formula; symmetry; functional; volume [Å³/atom]
Ti2Mo2Tc; R-3m; r²SCAN; 15.4
Sc4C2SBr; R-3m; r²SCAN; 16.2
GaB4As5; C2; r2SCAN+rVV10; 15.1
Ta4W4CuHg; C2/m; r²SCAN; 16.9
ScAl7O12; Pc; r²SCAN; 8.8
BaTiN2; P4/nmm; r²SCAN; 16.0
Pt7Ag5B2; P31m; r²SCAN; 14.9
TaNbSi2Sb2; P4mm; r²SCAN; 18.2